DFT results

Within ωB97M-V/SMD//B3LYP-D4, the aqueous cleavage of the Si-N bond of Si(NHSiH3)(NH2)2-NHSiH3 (a cluster model of silicon nitride) by HF2⁻ (3 further explicit waters, etchant at 1 mol/L, associative path) (remark: this method missed its lab check) is found to have a ΔG of adduct intermediate IM4 with respect to the separate reactants at 25 °C of 10.9 kJ mol⁻¹, a G_rel of the 5th intermediate (adduct, T = 25 °C, referenced to separated reactants) of 10.5 kJ mol⁻¹, a ΔG‡ of TS4 (Si–N bond scission) measured from the separated reactants at 25 °C of 13.2 kJ mol⁻¹ and a G(product complex) − G(separated reactants) at 25 °C of -34.1 kJ mol⁻¹.
Within HSE06 on r²SCAN+rVV10 geometries, a 5-layer stack of WSe2 in AbA BaB AcA BaB AbA stacking (sites lettered from the bottom, anions in capitals) (remark: not checked against measurements) is found to have an E_CBM at wave vector 0.53 × ΓK w.r.t. the vacuum above the top surface of -3.595 eV, a CBM weight on layer 1 from the bottom of 12 %, a CBM weight on layer 2 from the bottom of 26 %, a CBM weight on layer 3 from the bottom of 24 %, a CBM weight on layer 4 from the bottom of 26 % and a CBM weight on layer 5 from the bottom of 12 %.
An O atom (neighbours Ga at 1.93 Å (which has 4 O), Zn at 1.96 Å (3 O), In at 2.13 Å (5 O), In at 2.48 Å (5 O); 2.03 Å from the defect) at an O vacancy (charge +2; the missing O was bonded to 2 In and 1 Zn; nearest metals In at 1.9 Å, In at 2.3 Å, Zn at 2.4 Å, Ga at 3.4 Å and Ga at 3.5 Å) in InGaZnO4 in the amorphous state (1 eV broadening, energy scale calibrated to ZnO's measured peak) was studied in r²SCAN with half a core hole (remark: such values missed their lab check; a learned potential made the glass; includes a lasting rearrangement of the glass), where its oxygen K-edge photoabsorption onset (defined by σ reaching 0.25 Mb) equals 531.91 eV, its O K-edge XAS centroid (528–548 eV) equals 538.48 eV, its position of the 1st of 2 absorption peaks at the O K edge equals 534.3 eV and its O K-edge XAS peak position (peak 2 of 2) equals 538.3 eV.
The reaction C2H5S* + H* → EtSH at a full inhibitor layer of ethanethiol (bound by EtSH + OH* → C2H5S* + H2O; 4.5 per nm²) on amorphous Al2O3 with 7.2 OH per nm² (1.11 nm² cell) was studied in transition-state theory on ωB97M-V//r²SCAN+rVV10 (remark: r2SCAN+rVV10 missed its lab check on layers' densities and losses; an unconfirmed saddle; one patch of a glass that a learned potential made; the slab has a lower form; with estimated vibrations), where its Arrhenius Ea,fwd at 250 °C equals 0.95 eV, its log10 of the forward rate constant in s⁻¹ at 250 °C equals 4.3 and its log10 kr (reverse reaction, kr in s⁻¹) at 250 °C equals 11.1.
Within HSE06 + Boltzmann transport with a constant mean free path, SeSn3Zr5 (P6_3/mcm, #193) (r2SCAN structure) (remark: not checked against measurements) is found to have a Δρ⊥/ρ0 (orbital, averaged over three axes, Bλ = 100 T·nm) of 2.8 %, a Δρ⊥/ρ0 (orbital, averaged over three axes, Bλ = 1000 T·nm) of 77 %, a longitudinal orbital magnetoresistance Δρ/ρ at Bℓ = 100 T nm, averaged over three axes of 1.2 % and a longitudinal orbital magnetoresistance Δρ/ρ at Bℓ = 1000 T nm, averaged over three axes of 28 %.
Within rev-vdW-DF2, CH3N(CH3)CH2CNCH3 adsorbed on the Si-terminated CoSi2(111) surface is found to have a nearest-neighbour N_ads–Si_surf distance of 1.79 angstrom, a nearest-neighbour C_ads–Co_surf distance of 1.99 angstrom, a nearest-neighbour C_ads–Si_surf distance of 2.01 angstrom, a longest intra-adsorbate C-N bond length of 1.51 angstrom and a C–C bond length in the adsorbate of 1.52 angstrom.
a substitutional Ag atom in the top layer of W(100) was studied in rev-vdW-DF2 (remark: this method missed its lab check on pure metals), where its E_f(Ag_W) with respect to solid Ag and W equals -0.56 eV and its ΔE_seg (this site minus the equivalent site at 4.6 Å depth) equals -3.10 eV.
The reaction TiCl2* → TiCl* + Cl* (further dissociation; following TiCl4 → TiCl3* + Cl* and then TiCl3* → TiCl2* + Cl*; the grafted Ti is bonded to four Mo of the surface) on uncovered Mo(110) surface (1.12 nm² cell) was studied in RPBE//r²SCAN+rVV10 (remark: not checked against measurements; the initial surface has a lower form), where its reaction energy, E(products) − E(reactants) equals 0.03 eV and its reaction energy to the product at the most stable site found equals -0.03 eV.
Within DFT-r2SCAN, substitutional Cu on the Ru site at the maximum of the generalized stacking fault energy (GSFE) curve for 1/3[-12-10] slip on the (10-10) plane in Ru (ruthenium) (P6_3/mmc, #194) (remark: not checked against measurements; the reference site may not be converged) is found to have a segregation energy at the site closest to the fault plane (negative = bound) of -0.267 eV and a ΔE_seg (most favorable site near the fault, negative = segregation favored) of -0.377 eV.
the aqueous cleavage of the Si-N bond of Si(NH2)2(OH)-NHSiH3 (a cluster model of silicon nitride) by HF2⁻ with NH4⁺ (3 further explicit waters, etchant at 1 mol/L, its parts already together, associative path) was studied in ωB97M-V/SMD//B3LYP-D4 (remark: this method missed its lab check; probably overstates the barrier, as another protonated group would leave first; ωB97M-V's Si-N barriers are far below those from measured etch rates), where its overall free-energy barrier ΔG‡ (25 °C, largest climb from the reactants or any earlier minimum) equals 41.1 kJ mol⁻¹ and its log10 of the per-bond transition state theory rate in s⁻¹ at 25 °C with 1 M preformed etchant complex equals 5.6.
Within HSE06 on r²SCAN+rVV10 geometries, polar orthorhombic (Pca21) Hf0.5Zr0.5O2 with Ge on 6.25% of the cation sites (stress-free, one quasi-random Hf15Zr15Ge2O64 cell, lowest unconstrained path found for polarization reversal in 32 formula units) (remark: not checked against measurements; the saddle is unconfirmed) is found to have a ferroelectric switching energy barrier of 12.7 meV per formula unit.
Within LAK on r²SCAN geometries, an In atom (neighbours O at 2.08, 2.12, 2.14, 2.16 and 2.20 Å; nearest metal Zn at 3.10 Å; 2.26 Å from the defect) at an O vacancy (charge +1; the missing O was bonded to 1 In, 1 Ga and 1 Zn; nearest metals Ga at 1.6 Å, Zn at 1.7 Å, In at 2.3 Å, Zn at 3.4 Å and In at 3.5 Å) in amorphous phase of In-Ga-Zn-O with 5:1:3 cation stoichiometry (remark: not checked against measurements; a learned potential made the glass; it may ionize in a larger cell; the isotropic part lacks core polarization; this form is never the stable one in HSE06) is found to have an isotropic hyperfine constant A_iso of ¹¹⁵In of -55.8 MHz, a ¹¹⁵In HFCC (smallest-magnitude principal component) of -49.7 MHz, a ¹¹⁵In HFCC (intermediate-magnitude principal component) of -57.9 MHz and a ¹¹⁵In A-tensor principal value (largest by absolute value) of -59.9 MHz.